Simulation summary

With r2SCAN, against HSE06's band edges, we obtain for H_i in hexagonal SrIn2P2 (#194) a formation energy of interstitial H⁺ at the valence-band top, from H2 gas of 1.35 eV.
With r2SCAN, against HSE06's band edges, we obtain for H_i in triclinic In4Sn3O12 (#2) a formation energy of interstitial H⁺ at the valence-band top, from H2 gas of -1.98 eV.